Computed values

DFT (r2SCAN) run on Mg3HfTi2Ag6 (space group Cmmm), -2% uniaxial strain along [100] finished: longest Mg–neighbour distance in the first coordination sphere = 3.047 angstrom, average strain perpendicular to the loading direction = 0.847 %
DFT (r2SCAN) run on hexagonal TiNiGe (space group P-62m), -0.8% biaxial strain in the (10-10) plane finished: cell volume per atom = 13.6 A^3/atom
DFT-PBEsol run on orthorhombic IrNi5CuAu (space group Immm) finished: DOS within ~0.2 eV of EF = 1.484 states/eV per atom, electron spin polarization in an energy window around EF = -27.89 %, maximum site-projected spin moment = 0.292 Bohr magnetons
DFT (LDA) run on IrAg7 (space group Fm-3m), at 12 GPa finished: DOS within ~0.2 eV of EF = 0.401 states/eV per atom
r2SCAN+rVV10 run on orthorhombic CI3F (space group Pnma) finished: cell volume per atom = 31.1 A^3/atom
DFT (r2SCAN) run on TiMn2Fe5 (space group I4/mmm), at 5 GPa (remark: doubtful: it relaxed to a cell whose proportions differ from the given one's by over 8%) finished: DOS within ~0.2 eV of EF = 0.756 states/eV per atom, electron spin polarization in an energy window around EF = -38.72 %, maximum site-projected spin moment = 3.493 Bohr magnetons, orbital moment m_orb of the most strongly magnetic element = 0.047 Bohr magnetons
DFT (r2SCAN) run on tetragonal Rb3NbO4 (space group I-42m), +1.5% biaxial strain in the (100) plane finished: CBM effective mass = 0.58 m_0
DFT-PBEsol run on cubic FeAg3 (space group Pm-3m) (remark: not the ground state) finished: computed energy gap = 0.00 eV